Task: estimate the rVV10 result for Mo2ZrVSe8 [Pmm2].
Answer: heat of formation -0.7 eV/atom

Q: What does PET-OMat-S (machine-learned potential) give for NbW$_{5}$Mo$_{2}$ [P4/mmm]?
A: The shear sound speed (polycrystalline) is 2.778 km/s and the Debye temperature from elastic constants is 364.7 K.

Task: estimate the GGA-PBEsol result for MnFe$_{3}$Co [I4mm].
Answer: largest on-site spin moment 2.537 μB

Task: estimate the HISS result for ScMn$_{2}$Zn$_{4}$ [I4/mmm] (remark: not the ground state).
Answer: atomic volume 17 Å^3/atom

Q: What does vdW-DF-cx give for TiAgZn$_{2}$ [Fm-3m]?
A: The elastic stiffness constant C$_{44}$ is 93.19 GPa, the ν$_{VRH}$ is 0.318, the polycrystalline longitudinal sound velocity is 4.822 km/s, the shear sound speed (polycrystalline) is 2.491 km/s and the Debye temperature from elastic constants is 337.1 K.

Q: What does PET-OMat-S (machine-learned potential) give for Sr$_{2}$NiSi$_{3}$ [P-62m]?
A: The lowest Γ-point phonon frequency excluding acoustic modes (imaginary reported as negative) is 50.23 cm-1.

Task: estimate the SevenNet-0 (machine-learned potential) result for Zr$_{6}$GaP$_{2}$ [P-62m].
Answer: elastic stiffness constant C$_{44}$ 46.53 GPa, ν$_{VRH}$ 0.368, polycrystalline longitudinal sound velocity 5.347 km/s, shear sound speed (polycrystalline) 2.443 km/s and Debye temperature from elastic constants 304.6 K

Q: What does MS2 give for Al2SSeTe [P1] (P1 order with 62% unlike pairs)?
A: The harmonic mean of the directional hole effective masses is 1.019 m_0.

Task: estimate the PET-MAD-S 1.6 (machine-learned potential) result for Ti$_{3}$Mo$_{4}$ [I4/mmm] (+1.6% biaxial strain parallel to (001)).
Answer: strain energy 6.121 meV atom⁻¹ and average in-plane stress (σ$_{xx}$ + σ$_{yy}$)/2 (tensile > 0) 3.689 GPa

Q: What does r2SCAN+D3(BJ) give for SrMgO$_{2}$ [Cmcm] (remark: doubtful: it includes the strain energy of another functional's geometry)?
A: The heat of formation is -3.0 eV/atom.

Q: What does SCAN give for ordered Mg$_{0.5}$Zn$_{0.25}$Cd$_{0.25}$O [P1] (ordered P1 structure) (remark: doubtful: it includes the strain energy of another functional's geometry)?
A: The energy per atom referenced to the C2/m atomic arrangement is 1.758 meV atom⁻¹.

Task: estimate the TASK result for Zr$_{2}$TiS$_{4}$Se$_{2}$ [P3m1].
Answer: theoretical direct gap E$_{g}$,dir 0.427 eV